Simulation summary

Within B3LYP-D4/C-PCM with 12 explicit outer waters, aqueous [Zn(S2O3)(H2O)5] (octahedral, singlet, ligand bound by 1 S; ligand, in any protonation state: thiosulfate) is found to have a Zn–S(ligand) distance (mean) of 2.455 Å, a d$_{avg}$(Zn–OH₂) of 2.176 Å, a total number of HBs donated to the outer solvating waters of 8 and a total number of HBs accepted from the outer solvating waters of 6.